Simulation summary

Q: What does ωB97M-V/SMD//B3LYP-D4 with no outer waters give for [Sn(C$_6$H$_4$O$_2$)$_2$(H$_2$O)$_2$] dissolved in water (distorted octahedral, singlet, ligand bound by 4 phenolic O; ligand, in any protonation state: catecholate)?
A: The q$_{IAO}$(Sn) is 1.96 e, the mean intrinsic atomic orbital charge per catecholate ligand is -1.19 e, the average intrinsic atomic orbital (IAO) charge per coordinated water molecule is 0.21 e and the net atomic charge of the most positive H from IAO population analysis is 0.451 e.

Q: What does ωB97M-V/SMD//B3LYP-D4 with no outer waters give for [Sn(C$_2$H$_7$NO)(OH)(H$_2$O)]+ (solvent: water) (distorted seesaw, singlet, ligand bound by 1 alcohol OH and 1 amine N, protonated at coordinated alcohol O; ligand, in any protonation state: ethanolamine)?
A: The q$_{IAO}$(Sn) is 1.09 e, the intrinsic atomic orbital charge on the ethanolamine ligand is 0.39 e, the net charge of the inner-sphere water molecule in the intrinsic atomic orbital basis is 0.12 e, the hydroxo ligand charge q(OH) from IAO population analysis is -0.60 e and the net atomic charge of the most positive H from IAO population analysis is 0.428 e.